Calculated properties

formula	method	remark	0 K thermochemical limit for the reaction [eV]
reaction Pt(C₂H₄)(CO)₃(g) + e⁻ → Pt(C₂H₄)(CO)₂(g) + CO⁺(g) + 2e⁻	r2SCAN-D4//ωB97X-D3(BJ)	not checked against measurements	14.23